With r2SCAN, we obtain for Cu2CdSiO4 [I-42m] a net magnetic moment μ of 0.00 Bohr magnetons per atom.